First-principles data

O vacancy in the near-interface region of SiO$_2$ on strained Si$_{0.5}$Ge$_{0.5}$(001) (matched to Si), 5.7 Å into the amorphous SiO2 from interface 1, total charge 0, reaction: Si-Si + H2 → Si-H + H-Si by RPBE (remark: one path at one site in one model; not checked against measurements) => energy of the transition state relative to the neutral site alone and H2 in the gas 2.74 eV, energy of the final state relative to the neutral site alone and H2 in the gas -0.11 eV
near-interface oxygen vacancy in a-La$_2$O$_3$/a-SiO$_2$, 2.4 Å into the amorphous La2O3 from interface 1, total charge 0, reaction: the O vacancy + H2 → 2 H on its cations by HSE06 (remark: one path at one site in one model; a doubtful saddle; no saddle lies above both ends; a lower spin state wasn't relaxed; not checked against measurements) => energy of the transition state relative to the neutral site alone and H2 in the gas 0.26 eV